[r²SCAN] V2MoO6 in P-31m, +2.4% (0001) biaxial strain: strain normal to the (0001) plane = -2.624 %
[HSE] SrNb2O6 in P-31m, -1.6% (0001) biaxial strain: strain normal to the (0001) plane = 1.634 %
[r²SCAN] YSc2Al2N5 in R3m, -2% (0001) biaxial strain: strain normal to the (0001) plane = 0.736 %
[r²SCAN] Mg3Pd4Ga2 in P-3m1, -2.4% (0001) biaxial strain: strain normal to the (0001) plane = 1.904 %
[r²SCAN] ordered Al0.25Ga0.75As0.25Sb0.75 in P3m1, +1% (0001) biaxial strain: strain normal to the (0001) plane = -0.362 %
[r²SCAN] Ag2CeN2 in P-3m1, -1.2% biaxial strain in the (0001) plane: strain normal to the (0001) plane = 1.830 %
[HSE] RbKSrCr2O8 in R3m, +3% (0001) biaxial strain: strain normal to the (0001) plane = -1.748 %
[r²SCAN] SnSi7C8 in R3m, -1% biaxial strain in the (0001) plane: strain normal to the (0001) plane = 0.208 %
[r²SCAN] Hf4C2AsSe in P-6m2, -1.5% (0001) biaxial strain: strain normal to the (0001) plane = 1.027 %
[r²SCAN] CoIn8 in P-62m, -1.5% (0001) biaxial strain: strain normal to the (0001) plane = 1.681 %
[r²SCAN] Ta2W3Mo2 in R-3m, +1% (0001) biaxial strain: strain normal to the (0001) plane = -1.036 %
[r²SCAN] AuCuBr6 in R-3, -1% biaxial strain in the (0001) plane: strain normal to the (0001) plane = 0.869 %